{"formula": "(31-40) 180° domain wall in wurtzite MgTe", "case": "at +3% biaxial strain transverse to the polar axis, IDB* domain wall, kink-to-kink distance 3½ cells, step carried by the kinks already present", "xc": "GGA-PBEsol", "remark": "not checked against measurements", "domain wall energy density [mJ/m²]": 52.7, "energy barrier for domain-wall motion by one step, per unit area [mJ/m²]": 28.1, "domain-to-domain polarization change, ΔP [μC/cm²]": 79.3}
{"formula": "(100) 180° DW in polar Pca21-phase ZrO2", "case": "tetragonal pattern retained, polar layers in registry, εa = +1.5% and εb = 0% normal to the polar axis", "xc": "GGA-PBEsol", "remark": "not checked against measurements", "domain wall energy density [mJ/m²]": 190.9, "energy barrier for collective wall migration by one step (O remains in its cation tetrahedron) [mJ/m²]": 83.0, "polarization change across the domain wall, O staying in its cation tetrahedron [μC/cm²]": 103.1}